compound, space group, functional, result
Cs3RbTl2I6, C2/m, r2SCAN+rVV10, mean Bader basin volume (Cs) 41.8 Å³; mean Bader basin volume (Rb) 30.4 Å³; mean Bader basin volume (Tl) 35.5 Å³; mean Bader basin volume (I) 59.5 Å³
Ag2SiTe3, Imm2, r2SCAN+rVV10, mean Bader basin volume (Ag) 24.8 Å³; mean Bader basin volume (Si) 18.0 Å³; mean Bader basin volume (Te) 37.4 Å³
PtIn4, I4/mmm, r2SCAN, mean Bader basin volume (Pt) 25.1 Å³; mean Bader basin volume (In) 24.6 Å³
TiVMo2, P4/mmm, r2SCAN, mean Bader basin volume (Ti) 10.3 Å³; mean Bader basin volume (V) 10.9 Å³; mean Bader basin volume (Mo) 19.3 Å³
Zr5Co4Ni, P4/mmm, r2SCAN, mean Bader basin volume (Zr) 14.5 Å³; mean Bader basin volume (Co) 18.5 Å³; mean Bader basin volume (Ni) 18.4 Å³
PbAc3Te2, Immm, r2SCAN+rVV10, mean Bader basin volume (Pb) 50.2 Å³; mean Bader basin volume (Ac) 29.2 Å³; mean Bader basin volume (Te) 46.8 Å³
Sc2CoCu2, I4/mmm, r2SCAN, mean Bader basin volume (Sc) 10.8 Å³; mean Bader basin volume (Co) 20.9 Å³; mean Bader basin volume (Cu) 16.5 Å³
Ce3W2N6, I4/mmm, r2SCAN, mean Bader basin volume (Ce) 17.7 Å³; mean Bader basin volume (W) 12.2 Å³; mean Bader basin volume (N) 12.7 Å³